DFT results

With r2SCAN+rVV10, we obtain for the reaction Si-O + NH3 → Si-NH2 + H-O of one molecule with one Si-O bond in non-crystalline Zn$_2$SiO$_4$ (at one 1.65 Å bond picked for a low product, with the attacked Si bonded to 4 O, and the leaving O to 1 Si and 2 Zn at angles of 119° and 123° to the bond) (remark: this method missed its lab check on reaction energies; a learned potential made the glass; other bonds change too; the search is unsure in glasses with a metal) a free energy change of the reaction at 25 °C with every gaseous species at 1 bar of 0.18 eV, a free energy change of the reaction at 400 °C with every gaseous species at 1 bar of 0.84 eV and a free energy change of the reaction at 900 °C with every gaseous species at 1 bar of 1.68 eV.

Calculations on the reaction Si-C + H2S → Si-SH + H-C of one molecule with one Si-C bond in non-crystalline SiOCN with 11 atom % H (represented by Si$_{40}$O$_{40}$N$_{18}$C$_{10}$H$_{14}$) (at one 1.88 Å bond picked as typical, with the attacked Si bonded to 2 O, 1 N and 1 C, and the leaving C to 2 H and 2 Si at angles of 106°, 106° and 129° to the bond) with r2SCAN+rVV10 (remark: this method missed its lab check on reaction energies; the glass is a bond-switching model) yield a free energy change of the reaction at 25 °C with every gaseous species at 1 bar of 1.91 eV, a free energy change of the reaction at 400 °C with every gaseous species at 1 bar of 2.55 eV and a free energy change of the reaction at 900 °C with every gaseous species at 1 bar of 3.36 eV.

Calculations on the reaction Si-C + HBr → Si-Br + H-C of one molecule with one Si-C bond in amorphous Si-O-C network in which 9% of the atoms are C and none are H (model stoichiometry Si$_{42}$C$_{10}$O$_{64}$) (at one 1.97 Å bond picked for a low transition state, with the attacked Si bonded to 2 O and 2 C, and the leaving C to 4 Si at angles of 84°, 104° and 129° to the bond) with r2SCAN+rVV10 (remark: this method missed its lab check on reaction energies; the glass is a bond-switching model) yield a free energy change of the reaction at 25 °C with every gaseous species at 1 bar of 1.07 eV, a free energy change of the reaction at 400 °C with every gaseous species at 1 bar of 1.69 eV and a free energy change of the reaction at 900 °C with every gaseous species at 1 bar of 2.49 eV.

With r2SCAN+rVV10, we obtain for the reaction Ge-Se + HF → Ge-F + H-Se of one molecule with one Ge-Se bond in non-crystalline GeSe (at one 2.4 Å bond picked as typical, with the attacked Ge bonded to 2 Se and 2 Ge, and the leaving Se to 2 Ge at an angle of 96° to the bond) (remark: this method missed its lab check on reaction energies; a learned potential made the glass; the attacked bond doesn't fully break) a free energy change of the reaction at 25 °C with every gaseous species at 1 bar of 0.97 eV, a free energy change of the reaction at 400 °C with every gaseous species at 1 bar of 1.52 eV and a free energy change of the reaction at 900 °C with every gaseous species at 1 bar of 2.21 eV.

With r2SCAN+rVV10, we obtain for the reaction In-O + HF → In-F + H-O of one molecule with one In-O bond in non-crystalline InGaZnO$_4$ (at one 2.1 Å bond picked for a low product, with the attacked In bonded to 5 O, and the leaving O to 2 In and 2 Zn at angles of 101°, 119° and 128° to the bond) (remark: this method missed its lab check on reaction energies; a learned potential made the glass; the search is unsure in glasses with a metal; the molecule falls apart with no barrier; the attacked bond doesn't fully break) a free energy change of the reaction at 25 °C with every gaseous species at 1 bar of -0.81 eV, a free energy change of the reaction at 400 °C with every gaseous species at 1 bar of -0.23 eV and a free energy change of the reaction at 900 °C with every gaseous species at 1 bar of 0.52 eV.

With r2SCAN+rVV10, we obtain for the reaction Ca-O + HF → Ca-F + H-O of one molecule with one Ca-O bond in non-crystalline CaMgSi$_2$O$_6$ (at one 2.43 Å bond picked as typical, with the attacked Ca bonded to 7 O, and the leaving O to 1 Si and 3 Ca at angles of 105°, 110° and 117° to the bond) (remark: this method missed its lab check on reaction energies; a learned potential made the glass; other bonds change too; the search is unsure in glasses with a metal) a free energy change of the reaction at 25 °C with every gaseous species at 1 bar of 0.27 eV, a free energy change of the reaction at 400 °C with every gaseous species at 1 bar of 0.86 eV and a free energy change of the reaction at 900 °C with every gaseous species at 1 bar of 1.63 eV.

Calculations on the reaction Al-O + HBr → Al-Br + H-O of one molecule with one Al-O bond in amorphous Al3O3N (at one 1.84 Å bond picked as typical, with the attacked Al bonded to 4 O and 1 N, and the leaving O to 3 Al at angles of 95° and 122° to the bond) with r2SCAN+rVV10 (remark: this method missed its lab check on reaction energies; a learned potential made the glass; other bonds change too; the search is unsure in glasses with a metal; the attacked bond doesn't fully break) yield a free energy change of the reaction at 25 °C with every gaseous species at 1 bar of 4.03 eV, a free energy change of the reaction at 400 °C with every gaseous species at 1 bar of 4.65 eV and a free energy change of the reaction at 900 °C with every gaseous species at 1 bar of 5.45 eV.